Simulation summary

According to LAK ΔSCF on r²SCAN geometries, an O atom (of a hydroxyl; neighbours In at 2.17 Å (which has 6 O), In at 2.17 Å (6 O); H at 0.973 Å; 0.97 Å from the defect) at interstitial H (charge +1; as a hydroxyl; nearest metals In at 2.4 Å, In at 2.6 Å, Ga at 2.9 Å, Ga at 3.0 Å and Zn at 3.2 Å) in low-density a-InGaZnO$_4$ (ρ = 5.24 g/cm³) (remark: a learned potential made the glass; without the cell's charged background, about 0.2 eV higher per unit of positive charge) has an O 1s chemical shift in binding energy, referenced to the average of all O sites in the defect-free film of 1.58 eV.
According to PBEsol ΔSCF on r²SCAN+rVV10 geometries, a Hf atom (in C6H18HfN3OZn; bonded to O and 3 N) of the adsorbed product of the step Zn-O-H* + Hf(NMe2)4 → Zn-O-Hf(NMe2)3* + HNMe2 (earlier: ZnMe2 binds at O-H and loses Me as CH4, then H2O replaces the grafted group's Me with OH, releasing CH4) on α-cristobalite SiO$_2$(101) with 4.9 Q³ silanols/nm² (surface coverage 0.61 nm⁻²) (remark: its lab check passed, but had no case like this; its calibration, in a metal, may not carry over; the product may have lower forms; less sure for a transition metal in a compound) has a Hf 4f7/2 core-electron binding energy (CEBE) from the adsorbate-free substrate's vacuum level on a scale anchored to one measured line of 20.77 eV.
At the PBEsol ΔSCF on r²SCAN+rVV10 geometries level, a C atom (in C5H7CuO2; bonded to H and 2 C, and to Ru of the surface) of the adsorbed product of the step Cu(acac)2 → Cu(acac)* + acac* on pristine Ru(0001) (surface coverage 0.99 nm⁻²) (remark: its lab check passed, but had no case like this; the product may have lower forms) shows a BE(C 1s) relative to the Fermi edge with single-line experimental calibration of 284.14 eV.
According to rev-vdW-DF2, the reaction NH2N* → NHN* + H* on Mo(321) (remark: this method missed its lab check) has a reaction barrier measured from the adsorbed reactant of 1.05 eV.
According to HSE06-D3(BJ)//r²SCAN+rVV10 with a ωB97M-V cluster correction, the etch step (*Ge)3GeH + HF(g) + H2O(g) → (*Ge)2GeHF + *GeH + H2O(g) (HF breaking the Ge-Ge back bond, with H2O as the proton's relay) on H-terminated Ge(111) (one H per surface Ge atom) (1.25 nm² supercell) (remark: not checked against measurements) has an E(slab with both reactants co-adsorbed) − E(slab) − ΣE(isolated molecules) of -0.62 eV, a ΔE$_{rxn}$ with reactants and products at infinite separation of 0.60 eV, a final-state energy relative to the separated reactants (products still adsorbed) of 0.32 eV and a desorption energy E$_{des}$ of the volatile product of 0.27 eV.
At the r²SCAN+rVV10 level, (Ca, Mo):ZrO$_2$, antipolar orthorhombic Pbca, Ca/(all cations) = 3.12%, Mo/(all cations) = 3.12% (fully relaxed Zr$_{30}$CaMoO$_{64}$ supercell, one special quasi-random structure) shows an average Bader charge per Ca atom of 1.58 e, an average Bader charge per Zr atom of 2.69 e, an average Bader charge per Mo atom of 2.85 e and an average Bader charge per O atom of -1.33 e.
At the r²SCAN level, As substituting for Si at the coincidence interface of C54 TiSi2(001) with Ti-terminated TiN(111) (substituting on the most compressed Si site, one solute atom per 1.38 nm², matched at 7:19 surface cells, rotated by 4.2°, TiN strained by -3.1% and -3.6%, with a the shortest axis and c the longest) (remark: not checked against measurements; an idealized interface, with no sites tried inside the TiN; may not be fully relaxed; the host has moments that may be an artifact; the interface was relaxed in a higher electronic state) shows an energy of the segregated solute minus that of the solute on a substitutional site in bulk TiSi$_2$ of 0.03 eV.
At the r²SCAN ΔSCF on r²SCAN+rVV10 geometries level, a surface O atom (bonded to 3 Ga; 1.6 Å below the surface's top heavy atom; one of 4 alike) of fluorinated β-Ga2O3(010), with 2.9 terminal F and 8.7 bridging F per nm² (remark: its lab check passed, but had no case like this; the surface is metastable, as it has a lower form) shows a binding energy E$_b$ of the oxygen 1s level with respect to the vacuum level on a scale anchored to one measured peak of 537.50 eV, an O 1s BE shift from the substrate signal of -0.37 eV, an initial-state O 1s chemical shift referenced to the substrate signal of -0.51 eV and a final-state contribution to the O 1s core-level shift relative to the substrate peak of 0.14 eV.
At the ωB97M-V//ωB97X-D3(BJ) level, the gas-phase dissociative electron attachment e⁻ + CrO2HEt → CrO2Et + H⁻ (remark: not checked against measurements; unsure, as CCSD(T) disagrees; the double hybrid and the other functionals disagree) shows a thermochemical threshold at 0 K of 1.30 eV.
According to r²SCAN+rVV10, InCl$_3$ adsorbed on hydroxylated monoclinic HfO$_2$($\bar{1}$11) with 2.3 × 10¹⁴ terminal and 2.3 × 10¹⁴ bridging OH per cm² (associative (non-dissociative) adsorption at 0.76 nm⁻²) has a closest bonding distance of adsorbate Cl to surface Hf of 2.63 angstrom, a closest bonding distance of adsorbate In to surface O of 2.12 angstrom and a largest In-Cl bond length change upon adsorption of 0.238 angstrom.
According to LC-ωPBE-D3(BJ)/SMD//B3LYP-D4, Ge–Si oxidation by H$_2$O$_2$(aq) in SiGe modeled as the Ge(SiH$_3$)(OH)$_2$-SiH$_3$ cluster (6 additional explicit water molecules, 1 M etchant, stepwise oxidation) (remark: this method missed its lab check) has a Gibbs free energy of the reactant complex relative to the separated reactants at 25 °C of 16.8 kJ mol⁻¹, a G$_{rel}$ of the 1st TS (Si–O formation with 3-fold H transfer, 25 °C, separated reactants as reference) of 83.5 kJ mol⁻¹, a Gibbs free energy of the first intermediate (bond intact) relative to the separated reactants at 25 °C of 64.4 kJ mol⁻¹, a ΔG(separated reactants → intermediate 2) at 25 °C (bond cleavage with no replacement) of 58.6 kJ mol⁻¹, a Gibbs energy of the third transition state relative to the separated reactants (Ge-O forms, O-O breaks and 2 H transfers, 25 °C) of 113.0 kJ/mol and a G$_{rel}$ of the product complex (25 °C, reference: infinitely separated reactants) of -433.5 kJ mol⁻¹.
According to rev-vdW-DF2//PBE0-D3(BJ), the gas-phase reaction AlH(CH3)Br → Al(CH3) + HBr (remark: the same calculation in ωB97M-V missed its lab check) has a ΔH$_{rxn}$ at 298 K of 257.2 kJ mol⁻¹.